At the RPBE//rev-vdW-DF2 level, adsorbed CH2OH on Si-terminated tetragonal WSi2(112) (remark: the same calculation in rev-vdW-DF2 missed its lab check) shows a formation energy relative to CH4(g), H2O(g) and H2(g) of 1.09 eV.

According to B3LYP-D4/C-PCM, the first transition state in the aqueous cleavage of the Ge-N bond of Ge(OH)3-NHGeH3 (a cluster model of germanium oxynitride) by H3PO4 (3 further explicit waters, etchant at 1 mol/L, associative path; at this point: Ge-O forms) has a length of the Ge–N bond to the leaving group of 1.925 Å, an imaginary frequency (absolute value) of 61 cm^-1, a length of the partially formed Ge-O bond of 2.911 Å and a ∠(incoming group···central atom–leaving group) of 166 deg.

According to rev-vdW-DF2, As_S point defect in suspended monolayer 2H-WS2 (remark: such values missed their lab check) has an acceptor level (0/1−) above E_v of 0.53 eV, an acceptor level (0/1−) below E_c of 1.33 eV and a (0/-1) transition level referenced to vacuum of -5.40 eV.

According to r2SCAN + Boltzmann transport with a constant relaxation time, cubic LaPt4Ge12 in Im-3 (r²SCAN geometry) (remark: this method missed its lab check on Hall coefficients for a constant mean free path) has a low-field ordinary Hall constant at 295 K (positive if hole-like) of 1.57 ×10⁻¹⁰ m³/C.

According to r2SCAN-D4//ωB97X-D3(BJ), the gas-phase proton-transfer reaction ScCl3 + N2H4 → Sc(NH2NH)Cl2 + HCl (remark: the same calculation in ωB97M-V missed its lab check on transition metals' reaction enthalpies) has an enthalpy of reaction at 298 K of 22.0 kJ mol⁻¹.

According to LDA, polar orthorhombic (Pca21) Hf0.5Zr0.5O2 with Al on 6.25% of the cation sites and compensating vacancies on 1.56% of the O sites ((001) film at +1% biaxial strain, one quasi-random Hf15Zr15Al2O63 cell) (remark: not checked against measurements) has a mean static relative permittivity at constant strain of 26.4, a film k value (static, out-of-plane, fixed strain) of 30.8, a one third of the trace of the optical dielectric tensor of 5.21, a long-axis (a) static dielectric constant, strain-clamped of 21.2, an ε_22(0), electronic plus ionic, at fixed strain of 27.1 and an ε_33^S (static, polar axis c) of 30.8.

According to r2SCAN+rVV10, the reaction Mo(C6H6)2 → C12H11Mo* + H* (by C-H scission) at a full inhibitor layer of bis(dimethylamino)dimethylsilane (bound by SiMe2(NMe2)2 → SiC6H17N2* + ½ H2; 2.0 per nm²) on clean molybdenum (110) surface (1.54 nm² periodic slab model) (remark: not checked against measurements; a structure isn't fully relaxed; an unconfirmed saddle; the inhibitors move aside, over an unknown barrier) has a transition-state level, with the zero of energy at the separated reactants of 1.20 eV and a ΔE_TS, inhibited minus uninhibited surface, each at its best site of 4.55 eV.

At the one-shot HSE06 on r2SCAN+rVV10 orbitals and geometries level, an unsupported 12-cation-layer (001) slab cleaved from ferroelectric o-HfO2 (Pca21) (c as polar axis, F⁻ bound to the positive polar surface and F on O sites of the negative one, areal density 1 per 26 Å² each) (remark: not checked against measurements) shows a surface energy γ (mean of both faces, relative to the crystal and free HF and H2O at 0 K) of 1.09 J/m², a relative energy (references: monoclinic P21/c bulk, free HF and free H2O, 0 K) of 221.1 meV per cation and a ΔE_bulk of the parent phase relative to the m-phase (P21/c) of 71.9 meV per cation.

According to HSE06, H at an interstitial site in magnesia (global-minimum configuration found for each charge state) (remark: not checked against measurements) has a transition level (1+/1−) above E_v of 4.84 eV, a shift per unit pressure of the (+1/-1) defect level measured from the valence band edge, E_T − E_V of 20 meV/GPa and a shift per unit pressure of the (+1/-1) trap depth measured from the conduction band edge, E_C − E_T of 44 meV/GPa.

According to PBEsol, H at an interstitial site in zinc-blende boron monoarsenide (most stable configuration on the diffusion path) (remark: not checked against measurements) has a minimum eigenvalue of the elastic dipole tensor P(q = +1), electron chemical potential at the VBM (positive for a defect that expands the host) of 4.2 eV, an intermediate principal double-force moment of the defect (elastic dipole, positive = expansive), charge +1, Fermi level at the top of the valence band of 4.2 eV and a largest principal value of the elastic dipole tensor in charge state +1 with the Fermi level at the VBM (positive for lattice expansion) of 11.3 eV.

According to PBEsol on r2SCAN geometries, an Ru atom dissolved interstitially in amorphous La2O3 (lowest-energy site per supercell, averaged over supercells) (remark: not checked against measurements; a learned potential made the glass; this method may prefer other sites) has a transition level (4+/3+) above E_v of 0.72 eV, a triple donor level (3+/2+) above E_v of 1.52 eV, a double donor level (2+/1+) above E_v of 2.00 eV and a donor level (1+/0) above E_v of 2.32 eV.

According to transition-state theory on RPBE with PBEsol's prefactor, a single Rh adatom at an A step (with a square microfacet), with In in every second site of its edge, of Rh(111) (remark: the same calculation in r2SCAN+rVV10 missed its lab check on barriers; the added element's arrangement is assumed) has a terrace hopping rate per path at 25 °C of 9.8e+09 s⁻¹, a terrace hopping rate per path at 100 °C of 2.9e+10 s⁻¹ and a terrace hopping rate per path at 250 °C of 1e+11 s⁻¹.

At the detailed balance with unit sticking on optB88-vdW//rev-vdW-DF2 level, MoOBr2 adspecies on the Si termination of Mo5Si3(110) (remark: the same calculation in rev-vdW-DF2 missed its lab check on binding energies) shows a log10 of the desorption rate constant in s⁻¹ at 200 °C of -24.1, a log10 of the desorption rate constant in s⁻¹ at 300 °C of -16.5 and a log10 of the desorption rate constant in s⁻¹ at 400 °C of -11.2.

At the PBEsol level, the Σ17 (530)[001] symmetric tilt grain boundary in rock-salt TiN (remark: not checked against measurements) shows an E_GB of 2.239 J/m².

According to B2GP-PLYP-D3(BJ)//ωB97X-D3(BJ), the gas-phase dissociative ionization e⁻ + RhMe(CO)2 → Rh(CO)2 + CH3⁺ + 2 e⁻ (remark: not checked against measurements) has a 0 K thermochemical threshold energy of 12.06 eV.

According to RPBE//rev-vdW-DF2, a C2H5 adsorbate layer on the Al-terminated (110) surface of γ-TiAl (periodic surface cell of 1.37 square nanometres) (remark: not checked against measurements; the surface itself rearranges; may be far too high, as forms that rebuild the surface were set aside) has a mean reaction energy per adsorbate for forming the adlayer from CH4(g) and H2(g), at 8.8 nm⁻² of 2.48 eV.

According to scalar-relativistic CCSD(T), a neutral Y atom interacting with a neutral Rh atom in vacuum (lowest state found, referenced to the free atoms) (remark: not checked against measurements) has an interaction energy at a separation of 0.3 Å of 10495.1 eV, an interaction energy at a separation of 0.45 Å of 3552.4 eV, an interaction energy at a separation of 0.5 Å of 2557.4 eV, an interaction energy at a separation of 0.7 Å of 863.4 eV, an interaction energy at a separation of 0.8 Å of 520.2 eV and an interaction energy at a separation of 0.9 Å of 308.7 eV.

At the r2SCAN level, an O atom (bonded to 2 In and 2 Zn; 2.94 Å from the defect) at interstitial H (charge +1; as a hydroxyl; nearest metals Zn at 2.2 Å, Zn at 2.3 Å, In at 2.7 Å, In at 2.8 Å and Zn at 2.9 Å) in a-InZnO (In:Zn = 1:3) (remark: such values missed their lab check; a learned potential made the glass; the sign means little, as η is near 1) shows a NQCC C_Q for ¹⁷O of 1.66 MHz and a η_Q of 0.95.

At the r2SCAN on HSE06 geometries level, F at a substitutional site in cubic carbon in Fd-3m (q = 0, S = 3/2, approximately C_3v symmetry) (remark: a state with opposed spins is lower; not HSE06's ground state) shows a total carbon spin population of 2.81 electrons and a total fluorine spin population of 0.19 electrons.

According to PBE0-D3(BJ)//ωB97X-D3(BJ), the gas-phase dissociative electron attachment e⁻ + AsH2(NHtBu) → AsH2⁻ + NHtBu (remark: not checked against measurements) has a 0 K thermochemical threshold energy of 1.27 eV.

At the HSE06 level, Si on W's site in free-standing monolayer 2H-WSe2 (remark: such values missed their lab check) shows an acceptor level (0/1−) above E_v of 1.12 eV, an acceptor level (0/1−) below E_c of 0.95 eV, a (0/-1) transition level referenced to vacuum of -4.35 eV, a double acceptor level (1−/2−) above E_v of 1.97 eV, a double acceptor level (1−/2−) below E_c of 0.10 eV and a (-1/-2) transition level referenced to vacuum of -3.50 eV.

At the rev-vdW-DF2//r2SCAN+rVV10 level, the reaction Zr* + 4 F* + 2 Hhfac(g) → Zr vacancy + ZrF2(hfac)2(g) + 2 HF(g) at a top Zr atom (originally bonded to 6 F) on a-ZrF4 (in-plane supercell area: 1.39 nm2) (remark: r2SCAN+rVV10 missed its lab check on which materials etch; one site of one small amorphous model) shows a net reaction energy per atom removed of 2.18 eV.

At the r2SCAN level, Zn at the (11-23)[1-100] symmetric tilt grain boundary in hcp Ru (1.21 solute atoms per nm²) (remark: this method missed its lab check) shows a ΔE_seg of the lowest-energy segregation site vs. the most stable bulk Ru site (negative = favourable) of -0.92 eV.

According to r2SCAN, an O atom (neighbours Ga at 1.82 Å (which has 4 O), Zn at 1.96 Å (3 O), In at 2.15 Å (5 O); 2.82 Å from the defect) at interstitial H (charge 0; as H on metal; nearest metals Zn at 1.7 Å, Zn at 1.7 Å, Zn at 3.3 Å, Ga at 3.4 Å and In at 3.5 Å) in amorphous In-Ga-Zn-O (In:Ga:Zn = 1:1:4) (remark: a learned potential made the glass; the structure isn't a minimum in HSE06; this form is never the stable one in HSE06) has an A_iso(¹⁷O) of -7.7 MHz, an oxygen-17 principal hyperfine parameter A of smallest magnitude of 2.5 MHz, a principal ¹⁷O hyperfine coupling constant of intermediate magnitude of 2.7 MHz and an oxygen-17 principal hyperfine parameter A of largest magnitude of -28.1 MHz.